Formula & Symmetry & System & Theory & Result & measured \\
\hline
cinnabar (HgS) & - & - & DFT-r2SCAN & static permittivity 13.3 & static permittivity = 20 (cinnabar, at 1 MHz) \\
Ba2In2O5 & Ima2 & +1.2% [100] uniaxial strain & DFT-r2SCAN & lowest optical phonon at the zone centre (negative if imaginary) 79.92 cm⁻¹; mean electronic relative permittivity 4.169; long-wavelength refractive index (mean over directions) 2.042 & - \\